Calculated properties

| compound | space group | case | functional | remark | result |
|---|---|---|---|---|---|
| monoclinic HfO2 | P21/c | Sc on Hf's site next to a vacancy of O, on the O site with 3 Hf neighbours at a mean 2.08 Å, net spin 0 μB at charge +1 and 1 μB at charge 0, in a metastable form at charge 0 | r2SCAN meta-GGA | the host also self-traps holes; such barriers missed their lab check, and real ones can be far lower | classical capture barrier from the configuration-coordinate curves (hole capture at charge 0) 1.03 eV; Marcus capture barrier (hole capture at charge 0) 0.92 eV |
| AlN | - | nitrogen vacancy defect complexed with aluminum-site hafnium (Vac_N–Hf_Al), charge +1, spin 1/2, about Cs symmetry, nucleus: N with 4 Al at 1.88 to 1.91 Å, 3.57 Å from the atom with the most spin, mean of 2 alike | r²SCAN on HSE06 geometries | in a test radical the isotropic part was over 25% off the all-electron value | isotropic ¹⁴N hyperfine coupling a 6.05 MHz; axial ¹⁴N hyperfine coupling b (A∥ = a + 2b) 0.78 MHz |
| HfZrO4 | Pc | oxygen vacancy defect complexed with hafnium-site tungsten (Vac_O–W_Hf), polar orthorhombic phase, Hf and Zr in alternate (001) planes, charge -1, spin 1/2, on the O site with 1 Hf and 2 Zr at a mean 2.11 Å, about C1 symmetry, nucleus: Zr with 6 O at 2.02 to 2.27 Å, 3.1 Å from the atom with the most spin | PBEsol on HSE06 geometries | hardly checked against measurements for such a metal; this charge is never the stable one; the ground state is unsure; the isotropic part lacks core polarization | axial ⁹¹Zr hyperfine coupling b (A∥ = a + 2b) -2.45 MHz |
| gas-phase proton-transfer reaction Si(OCH3)4 + PH3 → CH3OSi(OCH3)(PH2)OCH3 + CH3OH | - | - | transition-state theory with Eckart tunneling on r²SCAN-D4//ωB97X-D3(BJ) | the same calculation in ωB97M-V missed its lab check on rates | log10 of the rate constant in cm³ molecule⁻¹ s⁻¹ (100 °C, high-pressure limit) -42.1; log10 of the rate constant in cm³ molecule⁻¹ s⁻¹ (200 °C, high-pressure limit) -36.0; log10 of the rate constant in cm³ molecule⁻¹ s⁻¹ (300 °C, high-pressure limit) -32.0; log10 of the rate constant in cm³ molecule⁻¹ s⁻¹ (400 °C, high-pressure limit) -29.1 |